crystal; case; theory; remark; log10 of the net rate per site in s⁻¹, ignoring competing reactions (150 °C); log10 of the net rate per site in s⁻¹, ignoring competing reactions (250 °C); log10 of the net rate per site in s⁻¹, ignoring competing reactions (350 °C); log10 of the net rate per site in s⁻¹, ignoring competing reactions (450 °C)
amorphous SiO2 with 4.1×10¹⁴ OH/cm²; reaction OH* + tBuCOOH → O2CtBu* + H2O (tBuCOOH = pivalic acid), at a gas pressure of 10 Pa, in a 1.45 nm² simulation cell; transition-state theory on ωB97M-V//r²SCAN+rVV10; "r2SCAN+rVV10 missed its lab check on sticking probabilities; one patch of a glass that a learned potential made; the saddle covers only part of the step; the slab has a lower form"; -2.1; -1.8; -1.8; -1.8